Calculated properties

Task: estimate the r2SCAN+rVV10 result for a surface Ti atom (bonded to 5 N, and to O of the adsorbate; 1.1 Å below the adsorbate-free surface's top heavy atom; one of 3 alike) beside reacted CO2 (turned into CHNO2 (with NH from the slab, on Ti)) on TiN(111), with a full layer of NH in the places of the next N (coverage 1.08 per nm²) (remark: an idealized termination; other products may be lower).
Answer: shortest bond length Ti-N 2.02 Å, longest bond length Ti-N 2.11 Å and bond length Ti-O (to the adsorbate) 2.13 Å